{"formula": "tetragonal Ba4PTe2I", "sg": "I4/mmm", "xc": "PBE0+SOC", "computed direct band gap [eV]": 2.168}
{"formula": "rhombohedral VRbCl6", "sg": "R-3", "xc": "LDA", "volume per atom [Å^3/atom]": 22.7}
{"formula": "monoclinic SiSSe", "sg": "C2/m", "case": "at a pressure of 3 GPa", "xc": "HSE06+D3", "frequency of the lowest Γ-point optical mode (negative values denote imaginary frequencies) [cm⁻¹]": 83.06}
{"formula": "tetragonal Cu2NaAsTe4", "sg": "I-42m", "xc": "MS-B86bl", "computed bandgap [eV]": 0.25}
{"formula": "trigonal CdYCsCl6", "sg": "P312", "case": "keeping the CsYCdBr6 lattice", "xc": "PBEsol", "remark": "without LO-TO splitting", "highest optical phonon frequency at Γ [cm⁻¹]": 242}
{"formula": "trigonal RuZrHfN3", "sg": "P3m1", "xc": "PBEsol", "average DOS within approximately ±0.2 eV of the Fermi level [states/eV per atom]": 0.320, "Hill shear modulus [GPa]": 165.8, "E_Hill [GPa]": 419.3, "stiffness matrix element C11 [GPa]": 542.7, "stiffness matrix element C12 [GPa]": 194.9, "stiffness matrix element C13 [GPa]": 193.7}
{"formula": "rhombohedral SnPb4S5", "sg": "R-3m", "xc": "r2SCAN", "remark": "without LO-TO splitting", "highest optical phonon frequency at Γ [cm⁻¹]": 237}
{"formula": "Pd2CuIn", "sg": "P4/mmm", "xc": "r2SCAN-L", "remark": "doubtful: it includes the strain energy of another functional's geometry", "formation energy per atom [eV per atom]": -0.39}
{"formula": "tetragonal ScCuCl4", "sg": "I-4", "xc": "vdW-DF3-opt2", "average electron effective mass [m0]": 2.16}
{"formula": "tetragonal GaZn2CuTe4", "sg": "I-42m", "case": "ε_biax = -0.8% in the (100) plane", "xc": "MACE-MPA-0 (machine-learned potential)", "volume per atom [Å^3/atom]": 29.0}
{"formula": "MgY2GeO6", "sg": "R-3", "xc": "r2SCAN", "formation energy per atom [eV per atom]": -3.15}
{"formula": "YMoC2", "sg": "P63/mmc", "xc": "PET-MAD-S 1.6 (machine-learned potential)", "volume per atom [Å^3/atom]": 12.5}